Simulation summary

DFT-HSE06 run on non-crystalline Si40N40O20, Pd on the Si site, mean over sites (remark: this method missed its lab check in oxides; a learned potential made the glass) finished: vertical charge transition level above the VBM, charge +1 to 0 = 1.54 eV, E_CBM − ε_vert(+1→0) = 3.27 eV, vertical charge transition level above the VBM, charge 0 to -1 = 3.22 eV, E_CBM − ε_vert(0→-1) = 1.59 eV